Simulation summary

formula & symmetry & method & remark & enthalpy of mixing ΔH$_{mix}$ from the F$\bar{4}$3m end members SiC and SiGe [meV atom⁻¹] \\
\hline
C1 Ge1 Si2 & P$\bar{4}$m2, no. 115 & PBEsol & doubtful: the cell and its end members may not have kept one structure & 410.4 \\
C5 Ge3 Si8 & I$\bar{4}$m2, no. 119 & LDA & doubtful: it includes the strain energy of another functional's geometry & 433.1 \\